crystal & space group & theory & remark & formation energy per atom [eV/atom] \\
\hline
ScVMo$_4$ & C2/m & PET-OMat-S (machine-learned potential) & - & 0.03 \\
BaAgAlGa2 & Imm2 & vdW-DF & doubtful: it includes the strain energy of another functional's geometry & -0.38 \\